Computed values

1. clean Al(111), surface Al atom (bonded to 9 Al, and to C of the adsorbate; 0.1 Å above the adsorbate-free surface's top heavy atom) beside reacted Mo(CO)6 (split into C6MoO5 (on Al) and O (on Al)), adsorption density 0.91 nm⁻²: r²SCAN on r²SCAN+rVV10 geometries (remark: other products may be lower) Bader charge of Al (ground state) 0.94 e, Bader charge of Al (with the core hole, counting its charge) -0.36 e
2. wurtzite AlN in P63mc, Ca on Al's site next to O on N's site, charge 0, atom: Al with 3 N at 1.85 to 1.89 Å and 1 O at 1.88 Å, 1.9 Å from the defect: DFT-r2SCAN Bader charge of Al (ground state) 2.41 e, change in the Bader charge of Al (from the perfect crystal) 0.01 e